| formula | system | theory | remark | distance from the attacked Si to the molecule's attacking H [Å] |
|---|---|---|---|---|
| amorphous hydrogenated silicon carbide (a-SiC:H) containing 42 at.% hydrogen (Si₄₀C₄₄H₆₀ model) | reaction Si-H + H2 → Si-H + H2 of one molecule with one Si-H bond, at one 1.48 Å bond picked as typical, with the attacked Si bonded to H at 1.48, C at 1.85, C at 1.87 and C at 1.89 Å, and the leaving H to 1 Si, in the product | r2SCAN+rVV10 | the glass is a bond-switching model | 1.48 |
| fluorinated silicate glass (SiOF) containing 7 at.% F (Si₃₆F₈O₆₈ cell) | reaction Si-F + H2 → Si-H + HF of one molecule with one Si-F bond, at one 1.58 Å bond picked for a low product, with the attacked Si bonded to 1 F and 3 O, and the leaving F to 1 Si, in the product | r2SCAN+rVV10 | the glass is a bond-switching model | 1.45 |
| hydrogenated amorphous silicon carbonitride (SiCN:H) with 39% H (modelled as Si36N22C28H54) | reaction Si-CH3 + H2 → Si-H + CH4 of one molecule with one Si-CH3 bond, at one 1.88 Å bond picked as typical, with the attacked Si bonded to 4 C, and the leaving C to 3 H and 1 Si at angles of 107°, 113° and 115° to the bond, in the product | r2SCAN+rVV10 | the glass is a bond-switching model | 1.50 |